r2SCAN+rVV10 and PBEsol+U predicts that V2Ba3Se3S4 (P63) (remark: signs depend on the cell's orientation) has a piezoelectric charge constant (d14) of -0.5 pC/N, a piezoelectric charge constant (d15) of -6.0 pC/N, a piezoelectric charge constant (d31) of -7.8 pC/N and a piezoelectric charge constant (d33) of 11.7 pC/N.